Within r2SCAN, cubic Li2AuCl (#225) is found to have a calculated lowest direct bandgap of 1.266 eV.